First-principles data

## heavily B-doped 4H-SiC (P6_3mc) with 2.08% substitution on the Si sublattice (1.0×10²¹ cm⁻³), neutral dopant in a periodic supercell, hexagonal site with 4 C neighbors, undoped r2SCAN lattice parameters, 3m site symmetry, without SOC
TASK on r2SCAN geometries results
remark: the same calculation in HSE06 missed its lab check; another form is close in energy, and other methods may prefer it
calculated change in Eg on adding as many holes to the undoped host in jellium: 0.027 eV
optical mass of the pristine host at the same hole density with compensating jellium: 1.02 m0
unscreened free-carrier plasma energy of the dopant-free host under p-type jellium doping to the same carrier concentration: 1.16 eV

## reaction TiBr4* + H* → TiBr3* + HBr* on Si/Ti-terminated C54-TiSi2(131) (axes a < b < c)
optB88-vdW//rev-vdW-DF2 results
remark: this method puts whole depositions too far uphill
energy change of the surface reaction, each species adsorbed on its own: 1.21 eV

## amorphous-phase InGaZnO4, reaction Ga-O + H2 → Ga-H + H-O of one molecule with one Ga-O bond, at one 2.13 Å bond picked for a low transition state, with the attacked Ga bonded to 5 O, and the leaving O to 2 Zn, 1 In and 1 Ga at angles of 93°, 121° and 129° to the bond, before the molecule comes
r2SCAN+rVV10 results
remark: a learned potential made the glass
Bader charge on the attacked Ga atom: 1.94 e
AIM charge on the departing oxygen atom: -1.26 e

## homogeneous gas reaction WOCl4 + CH3 → WOCl3 + CH3Cl (abstraction route)
r2SCAN-D4//ωB97X-D3(BJ) results
remark: the same calculation in ωB97M-V missed its lab check on activation energies; strong spin-orbit coupling is left out
activation enthalpy ΔH‡ at 298 K for the doublet pathway from isolated reactants: -6.1 kJ/mol